Computed values

RPBE run on O vacancy near the interface of SiO2 on relaxed Si0.25Ge0.75(001), 0.1 Å into the Si0.25Ge0.75 from interface 1, total charge 0, reaction: Si-Si + H2 → Si-H + H-Si (remark: one path at one site in one model; not checked against measurements) finished: energy at the top of the minimum-energy path relative to the unreacted neutral site and isolated H2 = 2.49 eV, final-state energy relative to the isolated neutral site and gas-phase H2 = 0.95 eV
rev-vdW-DF2//r2SCAN+rVV10 run on amorphous HfO2 with 6.7 OH per 100 Å² of surface, reaction [C6H6N]* + HfI4 → I* + [C6H6N]HfI3 at a full inhibitor layer of aniline (bound by aniline + OH* → C6H6N* + H2O; 4.2 per nm²), surface cell area 1.19 nm² (remark: not checked against measurements; one patch of a glass that a learned potential made) finished: reaction energy before product desorption, relative to the separated reactants = -0.25 eV, overall reaction energy, separated reactants to separated products = 0.43 eV
RPBE ΔSCF on r2SCAN+rVV10 geometries run on clean RuAl(110) slab, surface Al atom (bonded to 6 Ru and 3 Al, and to Cl of the adsorbate; level with the adsorbate-free surface's top heavy atom) beside reacted ClF3 (split into Cl (on Al and Ru), F (on Al and Ru) and 2 × F (on Al)), surface coverage 1.00 nm⁻² (remark: its lab check passed, but had no case like this; its calibration, in a metal, may not carry over; other products may be lower) finished: BE(Al 2p3/2) relative to the Fermi edge with single-line experimental calibration = 72.34 eV
r²SCAN run on amorphous In-Ga-Zn oxide (In:Ga:Zn = 1:1:2), In atom (bonded to 5 O; 3.16 Å from the defect) at interstitial H (charge -1; as H on metal; nearest metals Zn at 1.7 Å, In at 2.1 Å, Zn at 2.3 Å, Ga at 2.6 Å and In at 3.2 Å) (remark: such values missed their lab check, which had only other elements; a learned potential made the glass; usually not the lowest form at this charge) finished: ¹¹⁵In nuclear quadrupole coupling constant (C_Q) = -167 MHz, EFG asymmetry parameter η = 0.45
r2SCAN+rVV10 run on zincblende AlN with 50% In cation substitution, zero external stress, random alloy modelled by one Al24In24N48 SQS finished: Al effective coordination number = 4.0, average bond length of Al = 1.913 angstrom, In effective coordination number = 4.0, average bond length of In = 2.140 angstrom, N effective coordination number = 3.6, average bond length of N = 1.990 angstrom
harmonic transition-state theory on optB88-vdW//rev-vdW-DF2 run on the reaction Al(CH3)3* + MoF6* → Al(CH3)3F* + MoF5* on Mo(110) (remark: the same calculation in rev-vdW-DF2 missed its lab check on barriers; an adsorbed state has a lower form, perhaps behind a barrier; only an estimate, as no saddle converged) finished: log₁₀(k1/s⁻¹), forward step, per site with θ = 1 for each adsorbed reactant, T = 200 °C = 13.0, log₁₀(k1/s⁻¹), forward step, per site with θ = 1 for each adsorbed reactant, T = 300 °C = 13.1, log₁₀(k1/s⁻¹), forward step, per site with θ = 1 for each adsorbed reactant, T = 400 °C = 13.1
HSE06 on r2SCAN geometries run on amorphous GaZnO_x (Ga/Zn = 5/1), O atom (neighbours Ga at 1.85 Å (which has 3 O), Ga at 1.85 Å (4 O), Zn at 1.94 Å (3 O); 2.44 Å from the defect) at an O vacancy (charge +1; the missing O was bonded to 3 Ga and 1 Zn; nearest metals Ga at 1.6 Å, Zn at 2.2 Å, Ga at 2.5 Å, Ga at 2.5 Å and Ga at 3.2 Å) (remark: a learned potential made the glass; this form is never the stable one in HSE06) finished: local s spin magnetization inside the PAW sphere = 0.009 electrons, atomic p spin population (PAW sphere) = 0.053 electrons
LDA run on substoichiometric polar Pca2_1 Hf0.5Zr0.5O2 with uncompensated oxygen vacancies occupying 6.25% of the O sublattice, zero stress, single Hf16Zr16O60 SQS, single domain, axis 1 ∥ long axis, axis 3 ∥ P (fluorite reference) (remark: not checked against measurements) finished: piezoelectric tensor element e33 = -2.40 C/m2, piezoelectric tensor element e31 = -1.04 C/m2, piezoelectric tensor element e32 = -1.45 C/m2, piezoelectric tensor element e15 = -0.15 C/m2, piezoelectric tensor element e24 = 0.72 C/m2
HSE06-D3(BJ)//r2SCAN+rVV10 run on Cl-covered Si(001)-2×1, strained by −3.0% in its plane, reaction Ge (second layer) + Si (top layer) → Ge (top layer) + Si (second layer) (direct exchange between the top two layers; the two bonded atoms swap places directly, with no adatom or vacancy to help), 2.22 nm² cell (remark: not checked against measurements; a structure isn't fully relaxed) finished: activation barrier = 3.41 eV, reverse barrier = 3.08 eV, energetic span δE, max(Ej − Ei) with state j after state i = 3.46 eV
ωB97M-V/SMD//B3LYP-D4 with no outer waters run on aqueous [Si(C2H3O2)2(OH)4]²⁻, octahedral, singlet, ligand bound by 2 carboxyl O; ligand, in any protonation state: acetate finished: minimum Wiberg bond order between Si and a carboxyl O of the ligand = 0.35, greatest Wiberg BO of any Si–O(carboxy) bond = 0.36, lowest Si–OH Wiberg bond index = 0.58, highest WBI among the Si–OH bonds = 0.62
RPBE//r2SCAN+rVV10 run on Cu(111) surface carrying 1.5 adsorbed bromine atoms per nm², with no termination before adsorption, removal of one surface atom as CuBr(g), 0.66 nm² supercell (remark: not checked against measurements; an upper bound) finished: removal energy at the easiest site found, with any ligands taken from the surface = 3.00 eV
RPBE run on Ir (iridium), F hopping between interstitial positions, path: the lowest for long-range travel (remark: the same calculation in PBEsol missed its lab check) finished: migration volume (positive if pressure raises the barrier) = 0.2 Å3, strain derivative of the migration barrier for biaxial strain in the (111) plane (tensile positive), minimum over orientations = -19 meV/%, biaxial strain sensitivity of the activation energy for migration, (111) plane, tension positive, signed maximum over orientations = 9 meV/%, lowest (signed) strain coefficient of the migration energy among orientations, under uniaxial tension along [100] = -17 meV/%, maximum strain derivative of the migration barrier over orientations, uniaxial stress along [100] (tensile strain positive) = 30 meV/%